Computed values

| compound | space group | system | method | result |
|---|---|---|---|---|
| Ca3Lu2Ni6Y | Cmmm | - | DFT-r2SCAN | lowest optical phonon at the zone centre (negative if imaginary) 61.86 cm⁻¹ |
| Hg3ZnSTe3 | R3m | -1.2% biaxial strain in the (11-20) plane | DFT-r2SCAN | energy relative to the unstrained cell 1.074 meV/atom; mean in-plane stress, positive in tension -0.698 GPa |